## hydrogen-passivated Ge(100)-2×1 surface with one hydrogen atom on each dimer atom, etch step (*Ge)GeF3 + HF(g) + HF(g) → *GeH + GeF4(g) + HF(g) (HF breaking the last Ge-Ge back bond, with a second HF as the proton's relay; once the site has reacted with 2 HF), simulation box with 1.28 nm² in-plane area
r2SCAN+rVV10 results
ZPE correction to the coadsorption energy of both molecules before reaction: 0.17 eV

## hydroxylated monoclinic ZrO2(-111), with 4.5 bridging OH per nm², etch step *Zr + *OH + HF(g) + H2O(g) → *Zr-F + H2O(g) + H2O(g) (HF turning OH into H2O, with H2O as the proton's relay), 1.33 nm² cell
r2SCAN+rVV10 results
ZPE correction to the coadsorption energy of the two reactant molecules before reaction: 0.15 eV
reaction ZPE change, ΔZPE_rxn (separated products minus separated reactants): -0.01 eV

## amorphous SiO2 with a surface OH density of 4.1 nm⁻², etch step (*O)3Si(OH) + H2O(g) + NH3(g) → (*O)2Si(OH)2 + *OH + NH3(g) (H2O breaking the Si-O back bond, with NH3 as the proton's relay), four-coordinate Si site, Si-O = 1.59/1.62/1.64/1.65 Å in the initial state, 1.62 Å bond dissociates, 1.45 nm² periodic cell
r2SCAN+rVV10 results
remark: one patch of a glass that a learned potential made; one site of one small amorphous model; the surface is metastable, as it has a lower form
ZPE correction to the coadsorption energy of both molecules before reaction: 0.18 eV
zero-point correction ΔE_ZPE to the energy of reaction from isolated reactants to isolated products: 0.10 eV

## slab of Si(111) whose top-layer atoms are each capped with one H, etch step (*Si)GeH3 + HF(g) + H2O(g) → *SiH + GeH3F(g) + H2O(g) (HF breaking the last Ge-Si back bond, with H2O as the proton's relay), simulation box with 1.15 nm² in-plane area
r2SCAN+rVV10 results
ZPE correction to the coadsorption energy of both molecules before reaction: 0.13 eV
zero-point correction ΔE_ZPE to the energy of reaction from isolated reactants to isolated products: 0.01 eV

## hydroxylated monoclinic HfO2(-111) with 2.3×10¹⁴ terminal and 2.3×10¹⁴ bridging OH/cm², etch step *Hf + *OH + HCl(g) + H2O(g) → *Hf-Cl + H2O(g) + H2O(g) (HCl turning OH into H2O, with H2O as the proton's relay), periodic surface cell, 1.31 nm² in area
r2SCAN+rVV10 results
ZPE correction to the coadsorption energy of the two reactant molecules before reaction: 0.15 eV
reaction ZPE change, ΔZPE_rxn (separated products minus separated reactants): 0.05 eV

## dimerized Si0.5Ge0.5(100) with OH at the Si end and H at the Ge end of each dimer, on alternating sides of the row, etch step (*Ge)(*GeH)(*Si)Si(OH) + HF(g) + H2O(g) → (*Ge)(*GeH)(*Si)SiF + H2O(g) + H2O(g) (HF replacing OH, with H2O as the proton's relay), reacting Si initially bonded to O (1.66 Å), Si (2.36 Å), Ge (2.40 Å) and Ge (2.47 Å), breaking the 1.66 Å bond, cell area 1.22 nm²
r2SCAN+rVV10 results
remark: one random arrangement of the alloy
ZPE correction to the coadsorption energy of both molecules before reaction: 0.21 eV
zero-point correction ΔE_ZPE to the energy of reaction from isolated reactants to isolated products: 0.03 eV